{"compound": "LaGa3SnS7", "space_group": "P2_1/c, #14", "method": "r²SCAN", "electron density of states mass [m_e]": 4.4, "effective density of conduction states at 300 K [per cm³]": 2.3e+20, "distance to the next conduction band [eV]": 0.00, "hole mass [m_e]": 5.2, "hole density of states mass [m_e]": 4.4, "effective density of valence states at 300 K [per cm³]": 2.3e+20}
{"compound": "K2In2GeO6", "space_group": "C2/m, #12", "method": "r²SCAN", "electron density of states mass [m_e]": 0.36, "effective density of conduction states at 300 K [per cm³]": 5.4e+18, "distance to the next conduction band [eV]": 3.31, "hole mass [m_e]": 3.6, "hole density of states mass [m_e]": 8.6, "effective density of valence states at 300 K [per cm³]": 6.3e+20}
{"compound": "Mn2GeSe4", "space_group": "Pnma", "method": "r²SCAN", "electron density of states mass [m_e]": 1.1, "effective density of conduction states at 300 K [per cm³]": 3.1e+19, "distance to the next conduction band of its spin [eV]": 0.18, "hole mass [m_e]": 0.81, "hole density of states mass [m_e]": 1.6, "effective density of valence states at 300 K [per cm³]": 5.3e+19}
{"compound": "KVO(PO4)", "space_group": "P212121", "method": "r²SCAN+U", "electron density of states mass [m_e]": 11, "effective density of conduction states at 300 K [per cm³]": 9.5e+20, "distance to the next conduction band of its spin [eV]": 0.00, "distance to the conduction bottom of the other spin [eV]": 0.66, "hole mass [m_e]": 31, "hole density of states mass [m_e]": 13}
{"compound": "MnV(PO4)2", "space_group": "P2_1/m, #11", "method": "r²SCAN+U", "electron density of states mass [m_e]": 3.6, "effective density of conduction states at 300 K [per cm³]": 1.7e+20, "distance to the next conduction band of its spin [eV]": 0.03, "distance to the conduction bottom of the other spin [eV]": 1.08, "hole mass [m_e]": 2.5, "hole density of states mass [m_e]": 3.2}
{"compound": "C15H17BrN2O4", "space_group": "P2_1, #4", "method": "r²SCAN+rVV10", "electron density of states mass [m_e]": 9.3, "effective density of conduction states at 300 K [per cm³]": 7.1e+20, "distance to the next conduction band [eV]": 0.00, "hole mass [m_e]": 12, "hole density of states mass [m_e]": 7.6, "effective density of valence states at 300 K [per cm³]": 5.2e+20}
{"compound": "ordered K0.5Na0.5BH4", "space_group": "R-3m, #166", "method": "r²SCAN", "electron density of states mass [m_e]": 2.3, "effective density of conduction states at 300 K [per cm³]": 8.9e+19, "distance to the next conduction band [eV]": 0.90, "hole mass [m_e]": 5.3, "hole density of states mass [m_e]": 13, "effective density of valence states at 300 K [per cm³]": 1.2e+21}
{"compound": "RbLaTeCl2", "space_group": "Cmcm, #63", "method": "r²SCAN+rVV10", "electron density of states mass [m_e]": 1.2, "effective density of conduction states at 300 K [per cm³]": 3.4e+19, "distance to the next conduction band [eV]": 1.54, "hole mass [m_e]": 8.9, "hole density of states mass [m_e]": 16, "effective density of valence states at 300 K [per cm³]": 1.6e+21}